Calculated properties

Calculations on HfCl4 adsorbed on a full inhibitor layer of acetylacetone (enol) (bound by Hacac → C5H7O2* + H*; 2.6 per nm²) on clean C54-TiSi$_{2}$(001) surface (1.57 nm² supercell) with transition-state theory on optB88-vdW//r²SCAN+rVV10 (remark: not checked against measurements; the slab has a lower form; with estimated vibrations) yield a common logarithm of k$_{des}$ in s⁻¹ for the molecularly adsorbed species leaving intact at 150 °C of 12.0.

With transition-state theory on optB88-vdW//r²SCAN+rVV10, we obtain for (cyclopentadienyl)tris(dimethylamido)hafnium adsorbed on a full inhibitor layer of ethanethiol (bound by EtSH → C2H5S* + ½ H2; 6.1 per nm²) on clean Cu(111) (1.48 nm² supercell) (remark: not checked against measurements; with estimated vibrations) a common logarithm of k$_{des}$ in s⁻¹ for the molecularly adsorbed species leaving intact at 150 °C of 12.0.

Calculations on Mo(CO)6 adsorbed on a full inhibitor layer of 1-hexyne (bound by BuCCH → C6H9* + ½ H2; 5.9 per nm²) on bare Mo(110) (1.54 nm² cell) with transition-state theory on optB88-vdW//r²SCAN+rVV10 (remark: not checked against measurements; with estimated vibrations) yield a common logarithm of k$_{des}$ in s⁻¹ for the molecularly adsorbed species leaving intact at 150 °C of 12.3.

Calculations on (diisopropylamino)silane adsorbed on a full inhibitor layer of butanethiol (bound by BuSH → C4H9S* + ½ H2; 5.7 per nm²) on clean Ru(0001) (1.57 nm² supercell) with transition-state theory on optB88-vdW//r²SCAN+rVV10 (remark: not checked against measurements; with estimated vibrations) yield a common logarithm of k$_{des}$ in s⁻¹ for the molecularly adsorbed species leaving intact at 150 °C of 12.8.

With transition-state theory on optB88-vdW//r²SCAN+rVV10, we obtain for H2 adsorbed on β-Si3N4(0001) with 6.0 OH and 6.0 NH per nm², carrying the product of Mo(CO)6 → Mo(CO)5* + CO (1.50 nm² supercell) (remark: not checked against measurements; the slab has a lower form) a common logarithm of k$_{des}$ in s⁻¹ for the molecularly adsorbed species leaving intact at 150 °C of 12.8, a common logarithm of k$_{des}$ in s⁻¹ for the molecularly adsorbed species leaving intact at 250 °C of 12.9, a common logarithm of k$_{des}$ in s⁻¹ for the molecularly adsorbed species leaving intact at 350 °C of 12.9 and a common logarithm of k$_{des}$ in s⁻¹ for the molecularly adsorbed species leaving intact at 450 °C of 12.9.

With transition-state theory on ωB97M-V//r²SCAN+rVV10, we obtain for H2 adsorbed on methylated amorphous SiO2 (a model of SiOCH), with 2.8 Si-CH3 and 1.4 OH per nm², carrying the product of O-H* + Ru(tmm)(CO)3 → O-Ru(CO)3(tmm·H)* (1.45 nm² supercell) (remark: not checked against measurements; one patch of a glass that a learned potential made; the precursor's own reaction is doubtful; the slab may have a lower form) a common logarithm of k$_{des}$ in s⁻¹ for the molecularly adsorbed species leaving intact at 150 °C of 12.8, a common logarithm of k$_{des}$ in s⁻¹ for the molecularly adsorbed species leaving intact at 250 °C of 12.8, a common logarithm of k$_{des}$ in s⁻¹ for the molecularly adsorbed species leaving intact at 350 °C of 12.7 and a common logarithm of k$_{des}$ in s⁻¹ for the molecularly adsorbed species leaving intact at 450 °C of 12.7.

Calculations on H2 adsorbed on a-TiO2 (4.1 OH nm⁻²) with adsorbed Mo(CO)5 formed from Mo(CO)6 by release of CO (1.46 nm² periodic slab model) with transition-state theory on optB88-vdW//r²SCAN+rVV10 (remark: not checked against measurements; one patch of a glass that a learned potential made) yield a common logarithm of k$_{des}$ in s⁻¹ for the molecularly adsorbed species leaving intact at 150 °C of 12.5, a common logarithm of k$_{des}$ in s⁻¹ for the molecularly adsorbed species leaving intact at 250 °C of 12.5, a common logarithm of k$_{des}$ in s⁻¹ for the molecularly adsorbed species leaving intact at 350 °C of 12.5 and a common logarithm of k$_{des}$ in s⁻¹ for the molecularly adsorbed species leaving intact at 450 °C of 12.4.

Calculations on tetrakis(dimethylamido)molybdenum adsorbed on a full inhibitor layer of acetylacetone (enol) (bound by Hacac → C5H7O2* + ½ H2; 2.7 per nm²) on clean W(110) (1.48 nm² supercell) with transition-state theory on rev-vdW-DF2//r²SCAN+rVV10 (remark: not checked against measurements; with estimated vibrations) yield a common logarithm of k$_{des}$ in s⁻¹ for the molecularly adsorbed species leaving intact at 150 °C of 12.2.